Task: estimate the DFT (r2SCAN) result for a neutral Te vacancy (next to 4 Zn) in Cd4Zn4S5Te3 (P3m1) (48-atom cell).
Answer: net spin moment of the cell 0.000 μB and largest spin moment on one atom 0.000 μB

Task: estimate the hybrid DFT (HSE06) result for the point defect Sn_V in Sr3V2O8 (strontium orthovanadate) (R-3m) (12.5% Sn doping).
Answer: net spin moment of the cell 1 μB

Q: What does DD-PBE0 give for the point defect As_S (site 1 of 5) in Cd5ZnS5Se (Cm) (6.67% As doping)?
A: The net spin moment of the cell is 1 μB and the largest spin moment on one atom is 0.257 μB.

Task: estimate the hybrid DFT (HSE06) result for the point defect V_As (q = 0) (site 1 of 3) in Ga3NAs2 (Pmm2) (calculated in a cell of 24 atoms) (remark: doubtful).
Answer: net spin moment of the cell 0.000 μB and largest spin moment on one atom 0.000 μB

Q: What does DFT (PBEsol) give for Cr substituting for Mn in MnS (I-4m2) (1 in 16)?
A: The net spin moment of the cell is 1 μB and the largest spin moment on one atom is 3.768 μB.

Task: estimate the AM05 result for the point defect Ta_Ca in orthorhombic perovskite calcium zirconium trioxide (sublattice concentration 1/8).
Answer: net spin moment of the cell 0.999 μB and largest spin moment on one atom 0.485 μB

Task: estimate the RS-DDH result for the point defect V_At (q = 0) in FrAt (francium astatide) (Pm-3m) (calculated in a cell of 32 atoms) (remark: doubtful).
Answer: net spin moment of the cell 1 μB

Task: estimate the revTPSS result for the point defect C_N (next to 4 B) in AlBN2 (C222) (+3% equibiaxial strain in (110) ∥ cubic {100}, replacing 1 in every 16).
Answer: net spin moment of the cell 1 μB and largest spin moment on one atom 0.234 μB

Task: estimate the rVV10 result for Ge substituting for As in As2O3 (C2) (1 in 12).
Answer: net spin moment of the cell 1 μB and largest spin moment on one atom 0.131 μB

Q: What does DFT (PBEsol) give for a substitutional vanadium impurity at the silicon site (site 1 of 2) in SiO2 (silicon(IV) oxide) (C2/c) (8.33% V doping)?
A: The net spin moment of the cell is 1 μB and the largest spin moment on one atom is 0.749 μB.

Q: What does DFT (r2SCAN) give for As substituting for O (5-fold site) in Sr2ZrO4 (Pbam) (1 in 16)?
A: The net spin moment of the cell is 1 μB and the largest spin moment on one atom is 0.509 μB.

Task: estimate the DFT (r2SCAN) result for the point defect Sn_Sb (site 3 of 3) in In2Al4As3Sb3 (P3m1) (sublattice concentration 1/12) (remark: doubtful: the moment doesn't fit the electron count, so bands are partly filled on this k-mesh).
Answer: net spin moment of the cell 0.556 μB and largest spin moment on one atom 0.090 μB

Task: estimate the DFT (r2SCAN) result for the point defect Ag_Hf in HfGeO4 (hafnium germanate) (C2/c) (sublattice concentration 1/4).
Answer: net spin moment of the cell 1.001 μB and largest spin moment on one atom 0.321 μB

Task: estimate the DFT (r2SCAN) result for the point defect Se_I (next to 1 Bi, 4 I, 4 O and 4 Y) in a sheet of YBiO2I2 (sublattice concentration 1/8).
Answer: net spin moment of the cell 1 μB

Q: What does DFT (r2SCAN) give for the point defect Sn_Sb (site 2 of 4) in ordered In0.4Al0.6P0.2Sb0.8 (Imm2) (sublattice concentration 1/20) (remark: doubtful)?
A: The net spin moment of the cell is 0.250 μB and the largest spin moment on one atom is 0.033 μB.

Task: estimate the PBEsol+SOC result for the point defect Fe_Ni in wolframite-type nickel(II) molybdate (sublattice concentration 1/4) (remark: not the ground state).
Answer: net spin moment of the cell 9.986 μB, largest spin moment on one atom 3.729 μB and largest orbital moment on one atom, in size 0.143 μB

Q: What does DFT (PBEsol) give for the point defect V_Bi (q = 0) in BiAlF6 (R-3) (calculated in a cell of 32 atoms)?
A: The net spin moment of the cell is 3 μB and the largest spin moment on one atom is 0.195 μB.

Q: What does DFT (r2SCAN) give for a neutral N-on-Zn antisite (4-fold site) in Zn2GeSiN4 (Pm) (32-atom cell)?
A: The net spin moment of the cell is 1 μB and the largest spin moment on one atom is 0.414 μB.

Q: What does DFT (r2SCAN) give for the point defect Nb_W in WVO4 (P-42_1m) (12.5% Nb doping) (remark: doubtful: the cells may be in different spin or electronic states, so their differences needn't come from the stated change)?
A: The net spin moment of the cell is 23 μB.

Task: estimate the vdW-DF-cx result for a neutral In vacancy (site 6 of 8) in In8P5As3 (P3m1) (48-atom cell) (remark: doubtful: the moment doesn't fit the electron count, so bands are partly filled on this k-mesh).
Answer: net spin moment of the cell 0.523 μB and largest spin moment on one atom 0.141 μB

Q: What does SOGGA give for the point defect Zr_Bi in mullite-type Bi2Al4O9 (sublattice concentration 1/4)?
A: The net spin moment of the cell is 0.912 μB and the largest spin moment on one atom is 0.301 μB.

Q: What does DFT (PBEsol) give for a neutral Cr vacancy in ScCrO3 (Pnma) (40-atom cell) (remark: not the ground state)?
A: The net spin moment of the cell is 18 μB and the largest spin moment on one atom is 2.283 μB.

Q: What does N12 give for the point defect H_O (site 2 of 4) in Ba2Sc2O5 (C2/c) (sublattice concentration 1/20) (remark: doubtful: the run may have ended in a false, metastable or unconverged electronic or spin state)?
A: The net spin moment of the cell is 0.000 μB and the largest spin moment on one atom is 0.000 μB.

Task: estimate the DFT (PBEsol) result for the point defect V_Cl (q = 0) in K3InCl6 (R-3) (calculated in a cell of 30 atoms).
Answer: net spin moment of the cell 1 μB and largest spin moment on one atom 0.285 μB